{"formula": "K2SBr3F3", "sg": "Fmm2", "xc": "DFT (r2SCAN)", "onset of strong absorption (10 per μm) [eV]": 1.985, "reflectance at 589 nm [%]": 30.80, "refractive index at 589 nm": 3.009, "extinction coefficient at 589 nm": 1.150, "refractive index at 193 nm": 1.709, "extinction coefficient at 193 nm": 0.365}
{"formula": "CaCu2SiTe3S", "sg": "Pc", "xc": "DFT (r2SCAN)", "onset of strong absorption (10 per μm) [eV]": 2.127, "reflectance at 589 nm [%]": 33.87, "refractive index at 589 nm": 3.734, "extinction coefficient at 589 nm": 0.419, "refractive index at 193 nm": 1.889, "extinction coefficient at 193 nm": 1.933}